Relaxed structures from a DFT study of the aqueous oxidation of the Ge-H bond of Ge(GeH3)3-H (a cluster model of germanium) by ClO⁻; 3 further explicit waters, one-step oxidation

They can include metastable forms and fragments. Learned potentials proposed many of the starting structures.

The reactants' complex (1 Cl, 4 Ge, 16 H and 4 O atoms, charge -1, singlet), relaxed in B3LYP-D4 in a continuum of water:
25
pbc="F F F"
Ge -0.928 -1.807 0.326
Ge 1.316 -1.593 -0.601
Ge 1.201 -1.479 -3.034
Ge 2.592 0.287 0.281
H 2.093 -2.884 -0.237
O -1.131 2.057 1.068
Cl -1.132 3.718 1.438
O 0.09 0.842 3.101
O -0.775 1.875 -1.568
O -3.557 1.071 1.55
H -1.536 -3.164 -0.094
H -0.918 -1.757 1.87
H -1.853 -0.691 -0.192
H 0.473 -2.712 -3.614
H 0.434 -0.22 -3.49
H 2.615 -1.422 -3.653
H 1.826 1.616 0.147
H 3.917 0.418 -0.505
H 2.944 0.068 1.767
H 0.07 -0.1 2.877
H -0.357 1.288 2.326
H -0.891 1.921 -0.576
H -0.332 1.029 -1.727
H -2.651 1.457 1.367
H -3.511 0.181 1.171

The products' complex (1 Cl, 4 Ge, 16 H and 4 O atoms, charge -1, singlet), relaxed in B3LYP-D4 in a continuum of water:
25
pbc="F F F"
Ge 0.442 -2.299 1.305
Ge -1.072 -0.82 0.076
Ge -2.836 0.147 1.453
Ge -1.864 -1.818 -2.011
H 0.8 0.37 -0.803
O -0.051 0.654 -0.385
Cl 3.551 2.742 -0.272
O 0.497 3.287 -1.172
O 1.399 1.612 1.832
O 2.433 0.022 -1.371
H -0.18 -3.703 1.464
H 1.772 -2.436 0.533
H 0.75 -1.737 2.708
H -3.774 -0.968 1.955
H -2.222 0.867 2.671
H -3.663 1.163 0.64
H -2.689 -0.796 -2.822
H -0.668 -2.275 -2.874
H -2.752 -3.043 -1.713
H 0.139 2.413 -0.908
H 1.447 3.217 -0.937
H 2.133 1.998 1.309
H 0.799 1.264 1.135
H 2.729 -0.693 -0.786
H 2.882 0.833 -1.028
